Simulation summary

| Compound | Space group | Theory | Result | experiment |
|---|---|---|---|---|
| (PH4)Cl·3HF | P1 | r2SCAN+rVV10 | energy above competing phases 16 meV/atom | - |
| monoclinic CuFeNi4 | C2/m, no. 12 | phonons alone in PBEsol, with the spins held in order, at 300 K | phonon-limited resistivity at 300 K 2.82 μΩ cm; phonon-limited mean free path of electrons at 300 K 54.5 nm | - |
| monoclinic Al5Ga6MgNb3O24 | Cm, no. 8 | DFT (r2SCAN) | density 4.80 g/cm³; energy above competing phases 29 meV/atom | - |
| monoclinic Li2NiO4Pb | P2/c, no. 13 | r2SCAN+U | theoretical band gap 1.72 eV | - |
| B3 BeSe | - | hybrid DFT (HSE06) | theoretical least direct gap 5.44 eV | smallest direct gap = 5.5 eV (zincblende, direct gap at zone centre) |
| cubic CoInRuZr | F-43m, no. 216 | hybrid DFT (HSE06) | theoretical band gap 0.00 eV | - |
| tetragonal InNb3TiZr | P4mm, no. 99 | isotropic Eliashberg theory in r2SCAN | superconducting temperature by isotropic Eliashberg theory 10.7 K | - |
| orthorhombic CdPbS4Si | Ama2, no. 40 | r2SCAN+rVV10 | formation energy -0.77 eV/atom | - |
| trigonal Ag3Cd2In | P-3m1, no. 164 | DFT (r2SCAN) | spin polarisation of the current, negative for the minority spin 0.00 %; lowest plasma frequency of any direction 7.57 eV; highest plasma frequency of any direction 8.14 eV; resistivity times mean free path 11.8 10⁻¹⁶ Ω m²; resistivity times mean free path, along the best axis 11.1 10⁻¹⁶ Ω m²; resistivity times mean free path, along the worst axis 13.2 10⁻¹⁶ Ω m² | - |
| cubic Fe2LiO8Rh3 | P4332, no. 212 | r2SCAN+U | largest atomic moment 3.71 μB; magnetisation 0.00 T; lead of parallel spins over the best other order -26 meV per magnetic atom | - |
| rhombohedral La2Li2Se3 | R-3m, no. 166 | r2SCAN+rVV10 | formation energy -1.89 eV/atom | - |
| MoRe4B3 | Cmcm | DFT (r2SCAN) | bulk modulus 365 GPa | - |